Computed values

Formula  Space group  Theory  Result  experimental value
LiBiO2  Iba2, no. 45  r²SCAN+rVV10  theoretical density 7.11 g/cc; energy of cohesion 4.10 eV atom⁻¹  -
K2TiS3  C2/c, no. 15  DFT (PBE)  theoretical density 2.26 g/cc; energy of cohesion 4.09 eV atom⁻¹  -
ZrTiAs  P4/nmm, no. 129  r2SCAN meta-GGA  theoretical density 6.70 g/cc; E_hull (compound itself excluded from the hull) -80 meV atom⁻¹; energy of cohesion 5.51 eV atom⁻¹; density of states at the Fermi level 0.54 per eV per atom  -
ZrNCl  Pmmn, no. 59  DFT (PBE)  theoretical density 3.44 g/cc; E_hull (compound itself excluded from the hull) 20 meV atom⁻¹; energy of cohesion 6.12 eV atom⁻¹  -
Y2ZrO5  Cmc2_1, no. 36  r2SCAN meta-GGA  theoretical density 4.63 g/cc; E_hull (compound itself excluded from the hull) 49 meV atom⁻¹; energy of cohesion 7.32 eV atom⁻¹  -
ZnV2O6  C2, no. 5  r2SCAN meta-GGA  theoretical density 2.21 g/cc; E_hull (compound itself excluded from the hull) 42 meV atom⁻¹; energy of cohesion 5.38 eV atom⁻¹  -
alpha-LiAlO2  -  r²SCAN+rVV10  theoretical density 3.45 g/cc; E_hull (compound itself excluded from the hull) -89 meV atom⁻¹; energy of cohesion 5.78 eV atom⁻¹  density 3.4 g/cm³ (α, theoretical density)
RaBaI3  Cmc2_1, no. 36  r²SCAN+rVV10  theoretical density 5.39 g/cc; energy of cohesion 3.51 eV atom⁻¹  -